First-principles data

RPBE on rescaled rev-vdW-DF2 geometries gives interstitial F beneath the Si-terminated (101̄1) surface of hexagonal MoSi₂ (the most weakly bound atom of an adsorbed layer of 5.6 F atoms/nm² (4 per cell), with the others left on the surface, most stable site up to 2.15 Å deep) (remark: the same calculation in rev-vdW-DF2 missed its lab check on pure metals; metastable, as a structure with a displaced host atom lies lower) an E_rel with respect to F_ads of 5.02 eV. DD-PBE0 on HSE06 geometries predicts that substitutional silver on the indium site in bixbyite In₂O₃ (Ia3̄) (charge -1, spin 1/2, on the In site with 6 O at a mean 2.19 Å, about C2 symmetry, nucleus: In with 6 O at 2.15 to 2.23 Å, 3.34 Å from the atom with the most spin, mean of 2 alike) (remark: the isotropic part lacks core polarization) has a Fermi contact hyperfine parameter a of ¹¹⁵In of -47.0 MHz and an axial hyperfine parameter b for indium-115 (with A∥ = a + 2b) of 0.64 MHz. r2SCAN-D4//ωB97X-D3(BJ) predicts that gaseous NiMe2(tmeda) (name: dimethyl(tetramethylethylenediamine)nickel) has a relative electronic energy of the triplet (singlet = 0) of 0.68 eV. rev-vdW-DF2//r2SCAN+rVV10 gives acetic acid adsorbed on Si(111), with one F on each top Si atom (coverage 0.87 per nm², intact) (remark: not checked against measurements; an idealized termination) an E_slab+ads − E_slab − E_ads,free of -0.51 eV. r²SCAN gives an interstitial oxygen atom complexed with substitutional magnesium on the silicon site in 4H-SiC (P6₃mc) (4H polytype, charge -1, Cs symmetry, atom: the defect's O, with 1 C, 1 Si and 1 Mg as neighbours) a highest single-atom vibrational wavenumber with all other atoms frozen of 994 cm^-1, an Einstein-oscillator wavenumber ν̃_E for one atom vibrating along its second-stiffest axis in an otherwise rigid lattice of 640 cm^-1 and a single-atom vibrational frequency in the softest direction with all other atoms frozen of 278 cm^-1. LAK on r2SCAN geometries gives an O atom (bonded to 1 In and 2 Ga at 1.82 to 2.04 Å) in amorphous In-Ga mixed oxide with a molar In-to-Ga ratio of 1:5 (defect-free, quenched sample 3) (remark: such values missed their lab check; a learned potential made the glass) a C_Q (e²qQ/h) of ¹⁷O of 4.34 MHz. HSE06 on r2SCAN+rVV10 geometries gives antipolar orthorhombic (Pbca) Hf0.5Zr0.5O2 with Sn on 6.25% of the cation sites (clamped to the polar phase's (111) plane at +2% biaxial strain, in its own lowest orientation, one quasi-random Hf15Zr15Sn2O64 cell) (remark: not checked against measurements) a calculated band gap Eg (counting any defect levels) of 5.2 eV. r2SCAN+rVV10//rev-vdW-DF2 predicts that the reaction CHC* → C2* + H* on Ru(10-15) precovered with 8.9 O per nm² (1.35 nm² cell) (remark: the same calculation in rev-vdW-DF2 missed its lab check on clean surfaces' barriers; the layer rearranges into a higher form than its reference, and a lower one may exist; the search may have missed a lower arrangement of the layer) has an intrinsic activation energy of the surface step, from the adsorbed reactant of 0.85 eV, an Ea,rev (from separately adsorbed products) of 0.21 eV and a ΔΔE_TS (covered − clean, each vs. gas phase) of 1.52 eV. TASK on r2SCAN+rVV10 geometries gives a zero-bias MIM junction of FE ZrO₂(001) (Pca2_1) with Mo(110) on both sides (8 cation planes thick, bcc Mo strained to fit the film, abrupt single-domain model, polarization counted from cubic fluorite, with 1/2 F added for each outermost cation at its top interface, polarized toward the top interface) (remark: the same calculation in HSE06 missed its lab check) an n-type Schottky barrier with polarisation pointing away from the interface of 1.70 eV, an electron barrier height for polarization directed toward the interface of 1.82 eV, an EF − EV at the interface that the polarisation points away from of 3.41 eV and a φBp at the interface where P points from the film into the electrode of 3.29 eV. ωB97X-D3(BJ) gives the product complex for the gas-phase silylation reaction RhCl₃ + SiHCl₃ → Rh(SiCl₃)Cl₂ + HCl (singlet) a separation of the hydrogen and chlorine atoms between which the reaction forms a bond of 1.30 angstrom and a H-Cl Mayer bond order (bond formed by the reaction) of 0.90. RPBE ΔSCF on r2SCAN+rVV10 geometries predicts that a C atom (in C5H12AlO; bonded to H, O and 2 C) of reacted AlMe2(OiPr) (split into C5H12AlO (on Ta) and H (on Ta)) on bare Ta(110) surface (coverage 0.81 per nm²) (remark: its lab check passed, but had no case like this; other products may be lower) has a C 1s core-level binding energy (CLBE, Fermi-level reference, aligned to one measured peak) of 286.64 eV. HSE06 + transition-state theory with r2SCAN prefactors predicts that interstitial H in amorphous In-Ga-Mg oxide (In:Ga:Mg = 1:1:1) (154-atom sample no. 6) (remark: a learned potential made the glass; the activation energy is too high, to judge by measurements on In-Ga-Zn oxides) has a log D (base 10, D in cm²/s) at 100 °C with EF pinned at the CBM and trapping in the -1 charge state of -19.0, a log D (base 10, D in cm²/s) at 200 °C with EF pinned at the CBM and trapping in the -1 charge state of -15.1, a log D (base 10, D in cm²/s) at 300 °C with EF pinned at the CBM and trapping in the -1 charge state of -12.6 and a log D (base 10, D in cm²/s) at 400 °C with EF pinned at the CBM and trapping in the -1 charge state of -10.9. LAK with a full core hole on r2SCAN geometries predicts that an O atom (neighbours Ga at 1.88 Å (which has 3 O), Zn at 1.92 Å (4 O), In at 2.09 Å (5 O); 2.92 Å from the defect) at an O vacancy (charge 0; the missing O was bonded to 3 Ga and 1 Zn; nearest metals Ga at 1.4 Å, Ga at 1.8 Å, Ga at 2.4 Å, Zn at 2.5 Å and Ga at 3.7 Å) in amorphous oxide with a metal composition of In:Ga:Zn = 1:4:1 (1 eV broadening, energy scale calibrated to ZnO's measured peak) (remark: such values missed their lab check; a learned potential made the glass) has an oxygen K-edge photoabsorption onset (defined by σ reaching 0.25 Mb) of 531.74 eV, an O K-edge XAS centroid (528–548 eV) of 538.70 eV, a location of the 1st of 4 maxima in the O K-edge absorption cross-section of 533.6 eV, an energy of the 2nd of 4 peaks in the O K-edge XANES of 536.5 eV, an O K-edge absorption peak energy (3rd of 4 peaks) of 541.9 eV and an oxygen K-edge absorption peak energy (4th of 4 peaks) of 546.8 eV. LAK on r2SCAN+rVV10 geometries predicts that P-doped 2H-WSe₂ (P63/mmc) with 2.08% of Se sites substituted (6.7×10²⁰ cm⁻³) (bulk layered crystal, periodic array of neutral dopants, at the undoped r2SCAN+rVV10 lattice, no spin-orbit coupling) (remark: the same calculation in HSE06 missed its lab check) has a calculated Δ(EC − EV) on doping for the host-like band edges of -0.087 eV. r²SCAN gives a Ga atom (bonded to 5 O; 2.39 Å from the defect) at interstitial H (charge +1; as a hydroxyl; nearest metals Ga at 2.4 Å, In at 2.6 Å, In at 2.7 Å, In at 2.9 Å and Ga at 3.1 Å) in amorphous In-Ga mixed oxide with a molar In-to-Ga ratio of 1:2 (remark: such values missed their lab check; a learned potential made the glass) a gallium-71 quadrupolar coupling C_Q of -15.7 MHz and a quadrupolar asymmetry parameter ηQ of 0.66. DD-PBE0 on HSE06 geometries predicts that Be on Ga's site in β-Ga2O3 (C2/m) (charge +1, spin 1, on the Ga site with 4 O at a mean 1.84 Å, about C1 symmetry, nucleus: O with 1 Be at 1.73 Å and 2 Ga at 1.93 to 2.13 Å, 2.67 Å from the atom with the most spin) (remark: a lower, rearranged state exists) has a ¹⁷O A_iso of -33.7 MHz, a ¹⁷O dipolar hyperfine coupling T (A∥ = a_iso + 2T) of -58.7 MHz, a CQ(¹⁷O) of -10.4 MHz and a Voronoi atomic spin population ρ of 0.756 electrons. HISS predicts that N on O's site in cubic Y2O3 (Ia-3) (net spin 1 μB at charge 0 and 0 μB at charge -1) (remark: such values missed their lab check) has a full width at half maximum of the emission band at 0 K for electron capture at charge 0 of 0.55 eV. r²SCAN predicts that a Ga atom (bonded to 5 O; 3.61 Å from the defect) at an O vacancy (charge +2; the missing O was bonded to 2 Ga and 2 Zn; nearest metals Ga at 2.2 Å, Ga at 2.4 Å, Zn at 2.5 Å, Zn at 2.8 Å and Ga at 3.4 Å) in amorphous Ga-Zn mixed oxide with a molar Ga-to-Zn ratio of 5:1 (remark: not checked against measurements; a learned potential made the glass; without the cell's charged background, about 0.2 eV higher per unit of positive charge; with the core hole its sign may differ) has an initial-state chemical shift of the Ga 1s binding energy from its mean in the defect-free film of -0.31 eV and an initial-state chemical shift of the Ga 1s XPS binding energy from the same atom's defect-free value of -0.14 eV. r²SCAN predicts that a self-supporting film (orientation (001), thickness 0.61 nm) of orthorhombic PdSi (Pnma) (8 atomic layers, both faces Si-terminated and cut 0.73 Å above the next Pd layer) has a DOS at EF of 0.426 states/(eV atom). PBE0-D3(BJ)//ωB97X-D3(BJ) predicts that the gas-phase dissociative ionization e⁻ + SnH3(SMe) → SnH3 + SMe⁺ (rearranged) + 2 e⁻ (remark: not checked against measurements) has a thermodynamic threshold energy at 0 K of 10.85 eV. RPBE//rev-vdW-DF2 gives the reaction 1/2 [RhCl(CO)2]2(g) + 1/2 H2O(g) → Rh(s) + 1/2 CO2(g) + 3/2 CO(g) + HCl(g) (remark: this method missed its lab check, putting depositions too far uphill) a reaction energy (electronic) of 1.35 eV, a thermodynamic driving force as ΔG of reaction at 200 °C, each gas at 1 bar of -0.07 eV, a thermodynamic driving force as ΔG of reaction at 300 °C, each gas at 1 bar of -0.33 eV and a thermodynamic driving force as ΔG of reaction at 400 °C, each gas at 1 bar of -0.59 eV. r2SCAN ΔSCF on r2SCAN+rVV10 geometries gives a C atom (in C5HF6O2; bonded to H and 2 C) of reacted hexafluoroacetylacetone (enol) (split into C5HF6O2 (on Zn) and H (on O)) on pristine wurtzite ZnO(101̄0) (coverage 0.75 per nm²) (remark: its lab check passed, but had no case like this; other products may be lower) a C 1s core-level binding energy (CLBE, from the surface's pre-adsorption vacuum level, aligned to one measured peak) of 289.91 eV. TASK predicts that substitutional In on an Si site near the amorphous SiO₂/amorphous InGaZnO₄ interface (0.2 Å into the amorphous SiO2 from interface 1, at a site bonded to 4 O) (remark: one site in one model; involves a charge at which the stack's own anions bond to each other; a charge may be bound only by the small cell; the same calculation in HSE06 missed its lab check) has a spacing of the (q/q−1) and (q+1/q) charge transition levels, U_eff = ε(q/q−1) − ε(q+1/q), at q = 0 of 0.96 eV. r²SCAN gives hexagonal TiSi₂ (P6₂22) (C40 structure, in shear on (0001) along [-12-10], other stresses relaxed) (remark: past the first instability in r2SCAN) a shear stress (true) at 27% applied shear strain of 17.5 GPa, a shear stress (true) at 28% applied shear strain of 17.4 GPa, a shear stress (true) at 28.9% applied shear strain of 17.2 GPa, a shear stress (true) at 29.8% applied shear strain of 16.7 GPa and a shear stress (true) at 31.5% applied shear strain of 15.9 GPa. r2SCAN-D4//ωB97X-D3(BJ) predicts that the gas-phase abstraction by atomic O from Cu(iPr-amd), giving Cu(CH₃CH(CH₂)NC(CH₃)NCH(CH₃)CH₃) and OH (iPr-amd: N,N'-diisopropylacetamidinate) (remark: the same calculation in ωB97M-V missed its lab check on transition metals' reaction enthalpies) has a 298 K reaction enthalpy of -91.3 kJ mol⁻¹. r²SCAN predicts that substitutional germanium on the silicon site complexed with substitutional carbon on the silicon site in β-Si₃N₄ (P6₃/m) (net spin 0 μB at charge 0 and 1 μB at charge -1, in a metastable form at charge 0) (remark: from an extrapolated curve; such values missed their lab check) has a Franck–Condon relaxation energy in charge state -1 after a vertical transition from charge state 0 of 2.06 eV and a S (q = -1, from the q = 0 geometry) of 47. r2SCAN with semicore states predicts that a Zn atom (bonded to 4 O at 1.93 to 2.04 Å) in amorphous Ga-Zn oxide (Ga:Zn = 1:2) (defect-free, quenched sample 5) (remark: such values missed their lab check; a learned potential made the glass; the sign means little, as η is near 1) has a C_Q(⁶⁷Zn) of 14.8 MHz. r2SCAN+rVV10 gives calcium and hafnium co-doped AlN, hexagonal BN-like polymorph with planarity enforced, 8.33% and 8.33% of cation sites respectively (clamped to the wurtzite phase's (0001) plane at +1% biaxial strain, one quasi-random Al40Ca4Hf4N48 cell) (remark: not checked against measurements) a lattice parameter a of 3.235 angstrom and a lattice parameter c of 4.486 angstrom. HSE06 on r2SCAN+rVV10 geometries predicts that vacancy-compensated N-doped HfO₂ in the antipolar Pbca phase (anion sites 3.12% N, O sites 1.56% vacant) (clamped to the polar phase's (001) plane at 0% biaxial strain, in its own lowest orientation, Hf32O61N2 cell) (remark: not checked against measurements) has a shift of the highest occupied level from its position in the polar Pca2_1 film, using anion alignment of 0.06 eV and a conduction band minimum relative to that of the polar Pca21 film (aligned at the anions) of -0.04 eV. harmonic transition-state theory on rev-vdW-DF2 gives Al(CH₃)₃I(ads) → Al(CH₃)₃(ads) + I(ads) on Al₃Ta(110) (Al termination, C precoverage 8.6 nm⁻²) (1.4 nm² cell) (remark: this method missed its lab check on clean surfaces' barriers; the surface itself rearranges; the layer rearranges into a lower form than its reference; an adsorbate has partly split; the layer has a lower arrangement that the search missed; counts from the reactant's rearranged layer; may include a further rebuilding of the surface; the saddle is mainly another motion than the bond's breaking) a lg(k_fwd/s⁻¹) at 200 °C of 10.9, a lg(k_fwd/s⁻¹) at 300 °C of 11.1 and a lg(k_fwd/s⁻¹) at 400 °C of 11.4. TASK predicts that orthorhombic HfAu₃ (Pmmn) (with the a axis shorter than b) (remark: not checked against measurements) has an AFS (sum of spin-up and spin-down) of 22.0 Å⁻², a mean Fermi velocity vF of 7.13 ×10⁵ m/s and a DOS at EF of 0.369 states/(eV atom). LDA gives a perovskite cell of 8 CaTiO₃ units with co-substitution of 2 Ca by Na and 2 Ti by Nb (one quasi-random cell, stress-free, space group P1, pseudocubic axes a ≤ b ≤ c, single domain at 0 K and fixed strain) (remark: the same calculation in r2SCAN+rVV10 missed its lab check; the perovskite cell's tilts and polarity may come from its cation order; the cell is polar, so this may be a frozen ferroelectric's response; r2SCAN+rVV10 overestimates undoped CaTiO3's permittivity) an effective dielectric constant along the a axis over a ±1 MV/cm field range of 107, a dielectric polarisation induced along a by a 1 MV cm⁻¹ field in the lower-permittivity sense of 8.98 μC/cm², a stored energy density ∫E dP from 0 to 1 MV/cm along a, in the stiffer sense of 4.15 J/cm³, a polarization change ΔP along a under 1 MV/cm applied in the dielectrically softer sense of 9.78 μC/cm² and an energy storage density at 1 MV/cm along the a axis, in the softer sense of 4.53 J/cm³.